Simulation summary

CaSnAs<sub>2</sub> (I-42d) by hybrid DFT (HSE06) → volume 30.1 Å^3/atom